formula	space group	system	theory	result
beta-Ga2O3	-	H interstitial next to a Zn substitutional on Ga (H_i–Zn_Ga), net charge +1, electron spin 1/2, host Ga site with 4 bonds to O averaging 1.84 Å, symmetry close to C1	DD-PBE0 on HSE06 geometries	net spin on all the Ga atoms -0.02 electrons; net spin on all the H atoms 0.00 electrons; net spin on all the O atoms 1.02 electrons; net spin on all the Zn atoms 0.00 electrons
wurtzite GaN	P63mc	Mn on Ga's site next to Si on Ga's site, charge 0, spin 5/2, about Cs symmetry	HSE	net spin on all the Ga atoms 0.10 electrons; net spin on all the Mn atoms 4.57 electrons; net spin on all the N atoms 0.31 electrons; net spin on all the Si atoms 0.01 electrons